Computed values

tetragonal MnBaSi [P4/nmm, no. 129] | r²SCAN with spin–orbit coupling | μ_orb of Mn (spins ∥ c) 0.004 μB | orbital moment of Mn for a-axis magnetisation 0.002 μB
tetragonal Fe₅V₄Ti [P4/mmm, no. 123] | r²SCAN with spin–orbit coupling | μ_orb of Ti (spins ∥ c) -0.022 μB | orbital moment of Ti for a-axis magnetisation -0.022 μB
tetragonal Ru₂CoY₃ [P4/mmm, no. 123] | r²SCAN with spin–orbit coupling | μ_orb of Ru (spins ∥ c) 0.004 μB
hexagonal Fe₃Nb₂Ge [P6₃/mmc, no. 194] | r²SCAN with spin–orbit coupling | μ_orb of Nb (spins ∥ c) 0.004 μB | μ_orb of Fe (spins ∥ c) 0.050 μB | orbital moment of Fe for a-axis magnetisation 0.055 μB